## a C vacancy near the interface of SiO2 on the polar faces of 4H-SiC, 5.8 Å into the 4H-SiC from interface 2, the C face, (000-1), of 4H-SiC against SiO2, at a site bonded to 4 Si
HSE results
remark: one site in one model; this method missed its lab check
vertical level above valence band of 4H-SiC (charge +1 to 0): 2.36 eV
relaxation energy after the vertical transition (charge +1 to 0): 0.68 eV
vertical level above valence band of 4H-SiC (charge 0 to +1): 0.94 eV
relaxation energy after the vertical transition (charge 0 to +1): 0.74 eV
mass-weighted displacement ΔQ between the charge states (+1/0): 2.5 amu^½ Å

## near-interface V_O at the 4H-SiC(0001)/Al2O3 interface, 0.5 Å into the amorphous Al2O3 from interface 2, the C face, (000-1), of 4H-SiC against Al2O3, at a site bonded to 1 Al + 1 C
HSE results
remark: one site in one model; one charge is only metastable; a lower structure may be missing; this method missed its lab check
vertical level above valence band of 4H-SiC (charge +2 to +1): 0.09 eV
relaxation energy after the vertical transition (charge +2 to +1): 0.43 eV
mass-weighted displacement ΔQ between the charge states (+2/+1): 1.2 amu^½ Å